First-principles data

Compound  Space group  System  Method  Remark  Result  experiment
monoclinic K2AuCuTe2  C2/m, monoclinic  -  DFT (r2SCAN)  -  heat of formation -0.73 eV/atom  -
monoclinic MgCd2Se3  Cc, monoclinic  -  DFT (r2SCAN)  -  calculated band gap Eg 1.74 eV  -
cubic Mn2RhIn  F-43m, cubic  -  AM05  not the ground state  total magnetic moment per atom 1.87 μ_B/atom  -
Ti2GeAsTe2  P-4m2  -  r2SCAN+D3(BJ)  -  minimum optical phonon frequency ω_min at the Γ point (imaginary modes negative) 69.19 cm⁻¹  -
tetragonal WCdAl2  I4/mmm, tetragonal  -  DFT (r2SCAN)  -  atomic volume 16.2 A^3/atom  -
alpha-molybdic oxide  Pnma, orthorhombic  -  DFT (PBEsol)  doubtful: the gap is so narrow that the bands may be crossed or inverted  calculated band gap Eg 0.05 eV  band gap = 2.9 eV (crystalline)
trigonal Cd6SSeTe4  P3m1, trigonal  -  DFT (PBEsol)  without LO-TO splitting  highest-frequency Γ mode without LO–TO splitting 268 cm⁻¹  -
trigonal ordered HfPtSe3.5Te0.5  P3m1, trigonal  -  hybrid DFT (HSE06)  -  calculated band gap Eg 0.37 eV  -
orthorhombic Tl2PdClBr3  Amm2, orthorhombic  -  SCAN+rVV10  -  hole effective mass (harmonic mean over directions) 0.491 m₀  -
orthorhombic InGaS2Se  Cmc21, orthorhombic  -  r2SCAN+D3(BJ)  -  calculated smallest valence-to-conduction band gap at the same k-point 2.112 eV  -
monoclinic ordered In0.5Al0.5Se  Cm, monoclinic  -  DFT (r2SCAN)  -  heat of formation -0.79 eV/atom  -
monoclinic AcCuF6  C2/m, monoclinic  at 5 gigapascals  SCAN+rVV10  -  total magnetic moment per atom 0.00 μ_B/atom  -